formula; space group; functional; result
monoclinic Sc₆GeS₃; P2₁/m, #11; r2SCAN meta-GGA; "shortest Sc–S distance 2.48 Å; shortest Sc–Ge distance 2.72 Å"
K3TeF7; Cm; r2SCAN meta-GGA; "shortest Te–F distance 2.02 Å; shortest K–F distance 2.51 Å"
monoclinic CdPb₂O₂ICl; Cm, #8; r2SCAN+rVV10; "shortest Cd–O distance 2.16 Å; shortest Pb–O distance 2.27 Å; shortest Cd–Cl distance 2.71 Å; shortest Cd–I distance 3.09 Å"
V5Ni4Pt; P4/mmm; r2SCAN meta-GGA; "shortest V–Ni distance 2.56 Å; shortest Pt–Pt bond length 2.58 Å"
monoclinic Am₂MnCuO₆; P2₁/c, #14; r2SCAN+U; "shortest Mn–O distance 1.90 Å; shortest Cu–O distance 1.95 Å; shortest Am–O distance 2.29 Å"
orthorhombic Ga₉Cu₂Mg₃; Immm, #71; r2SCAN meta-GGA; "shortest Ga–Ga bond length 2.52 Å; shortest Cu–Ga distance 2.56 Å; shortest Mg–Cu distance 2.91 Å; shortest Mg–Ga distance 2.97 Å"
monoclinic HfNpBa₂O₆; C2/m, #12; r2SCAN meta-GGA; "shortest Hf–O distance 2.09 Å; shortest Np–O distance 2.24 Å; shortest Ba–O distance 2.73 Å"
rhombohedral IrTi₃S₆; R3̄, #148; r2SCAN meta-GGA; "shortest Ir–S distance 2.40 Å; shortest Ti–S distance 2.41 Å"
tetragonal MnNb₅; P4/mmm, #123; r2SCAN meta-GGA; "shortest Nb–Mn distance 2.77 Å; shortest Nb–Nb bond length 2.84 Å"
tetragonal V₂BiAcO₈; I4̄m2, #119; r2SCAN meta-GGA; "shortest V–O distance 1.71 Å; shortest Bi–O distance 2.46 Å; shortest Ac–O distance 2.50 Å"
Heusler AlNi₂Sc; -; r2SCAN meta-GGA; "shortest Ni–Al distance 2.60 Å; shortest Sc–Ni distance 2.60 Å"
orthorhombic Al₄RhCa; Pmma, #51; r2SCAN meta-GGA; "shortest Rh–Al distance 2.36 Å; shortest Ca–Rh distance 2.94 Å"